First-principles data

Within r²SCAN+rVV10, ThCCl (P-3m1) is found to have a ρ of 7.00 g/cm^3, a signed distance to the hull of all other phases (positive above) of 281 meV per atom and a cohesive energy (E_coh) of 6.33 eV/atom.
NaB₃P (P3̄m1) was studied in HSE06 hybrid DFT, where its volume equals 13.3 Å³ per atom.
Tl2PbCl4 (I-42d) was studied in r²SCAN+rVV10, where its volume equals 27.7 Å³ per atom.
Within r²SCAN+U fit to orders, Monte Carlo, Ni3CoO4 (Pm-3m) (transition: Néel) is found to have a T_N from exchange constants fitted to spin-configuration energies of 304 K.
The (01-18) surface of BiOCl (R-3m) was studied in r²SCAN+rVV10, where its surface energy γ equals 0.21 J/m^2.
Within r²SCAN+U, BiCoF₆ (P2/c) is found to have a ρ of 6.19 g/cm^3 and a signed distance to the hull of all other phases (positive above) of 51 meV per atom.
Within r²SCAN+rVV10, K₂MgI₄ (P2₁) is found to have a volume of 42.2 Å³ per atom.
Within G0W0 from HSE06, MnFeO₃ (P1̄) (start: HSE06) is found to have an Eg (G0W0/HSE06) of 2.40 eV, a G0W0/HSE06 lowest spin-allowed direct bandgap of 2.54 eV, an exchange splitting of the conduction band minimum from G0W0 on top of HSE06 of 1.90 eV and an exchange splitting of the valence band maximum from G0W0 on top of HSE06 of 1.00 eV.
CrSCl (F4̄3m) was studied in r²SCAN+rVV10, where its volume equals 20.1 Å³ per atom.
Rb₂LiYP₂ (P4̄m2) was studied in r2SCAN meta-GGA, where its volume equals 28.7 Å³ per atom.
KSrSbF₆ (P3) was studied in HSE06 hybrid DFT, where its calculated band gap equals 6.22 eV.
Within HSE06 hybrid DFT, RaLu₂O₄ (Fd3̄m) is found to have a volume of 17.3 Å³ per atom.